LAK gives hexagonal Ca2SrBr6 [P-62m, #189] a theoretical band-gap energy of 4.6 eV.
LDA gives tetragonal In3WTe2 [I4/mmm, #139] a theoretical band-gap energy of 0.0 eV.
r2SCAN predicts that TaW5 [Cmmm] (at 3 GPa) has a theoretical band-gap energy of 0.0 eV.
Measurements on MgTe (phase not stated) find a band gap of 3.49 eV. HSE06 gives MgTe [P3m1] a theoretical band-gap energy of 3.3 eV.
BEEF-vdW gives Ta2CoAl3 [R-3m] (at 5 GPa) a theoretical band-gap energy of 0.0 eV.
SG4 gives rhombohedral Zn2Cu3Ge [R-3m, #166] a theoretical band-gap energy of 0.0 eV.
HSE06+D3(BJ) predicts that monoclinic In4TeSe2S [Cm, #8] (-1.5% biaxial strain in the (100) plane) has a theoretical band-gap energy of 1.4 eV.
DD-RSH-CAM gives In2LuAlS6 [R3] a theoretical band-gap energy of 2.7 eV.